Simulation summary

formula  system  method  remark  result
an O vacancy with added N near the interface of amorphous SiO2 on amorphous InGaZnO4  0.7 Å into the amorphous InGaZnO4 from interface 2  r2SCAN  one site in one model; a lower structure may be missing; not checked against measurements  N binding energy at fixed charge state q = +2 (free-atom reference, positive = bound) 1.99 eV; binding energy of N relative to a free N atom (positive if bound), Fermi level at the VBM of amorphous InGaZnO4 1.99 eV; nitrogen binding energy (positive when bound, relative to the free atom) for a midgap Fermi level in amorphous InGaZnO4 2.17 eV; binding energy with respect to atomic N (positive = exothermic binding) at E_F = E_C of amorphous InGaZnO4 3.96 eV
N-decorated O vacancy near the interface of amorphous Al2O3 on amorphous InGaZnO4  at a depth of 2.5 Å in amorphous InGaZnO4 from interface 2  r2SCAN  one site in one model; not checked against measurements  N binding energy at fixed charge state q = 0 (free-atom reference, positive = bound) 4.07 eV